Crystal; Symmetry; Theory; Bulk modulus B_0 [GPa]
orthorhombic MnK2O4; Pnma, No. 62; r²SCAN+U; 31
rhombohedral Zn3Mg2; R-3m, No. 166; r2SCAN; 68